Compound & Symmetry & Case & Functional & Mean nearest-neighbour (NN) distance of platinum for a coordination number of 10 [Å] \\
\hline
Ta2Nb2FePt & Cmme & 1 + 1 superlattice & r²SCAN & 2.686 \\